Computed values

Compound; Symmetry; System; Functional; Remark; Result
cubic lithium tantalum sulfide Li3TaS4; P-43m; -; PET-OMat-S (machine-learned potential); -; "longitudinal speed of sound in a polycrystal 2.879 km/s; transverse speed of sound in a polycrystal 1.641 km/s; elastic Debye temperature 178.3 K"
monoclinic CaGa2Se2Te2; C2; -; DFT (LDA); -; theoretical smallest direct gap 1.564 eV
tetragonal intermetallic HfZrMoPt; P4mm; -; SevenNet-0 (machine-learned potential); -; formation energy -0.70 eV per atom
tetragonal lithium silver indium sulfide LiAgIn2S4; I-4; keeping the LiAgGa2S4 lattice; DFT (r2SCAN); -; "lowest optical phonon at the zone centre (negative if imaginary) 27.53 cm⁻¹; mean electronic relative permittivity 5.604; long-wavelength refractive index (mean over directions) 2.367; birefringence (extraordinary less ordinary index) -0.043"
tetragonal MgCdSeS; I41md; -; vdW-DF2; -; "highest zone-centre vibration of the computed cell 235.8 cm⁻¹; energy of mixing from MgCdS2 and MgCdSe2 in the I41/amd structure 10.30 meV/atom"
rhombohedral hafnium palladium telluride Hf2PdTe6; R-3; -; DFT-PBEsol; doubtful: the cell and its end members may not have kept one structure; energy of mixing from PdTe2 and HfTe2 in the P-3m1 structure 95.09 meV/atom
monoclinic molybdenum hydride Mo2H; C2/m; -; N12; -; formation energy 0.12 eV per atom
trigonal indium gallium nitride InGa5N6; P31m; -; r²SCAN+D3(BJ); -; "mean electronic relative permittivity 5.719; long-wavelength refractive index (mean over directions) 2.391"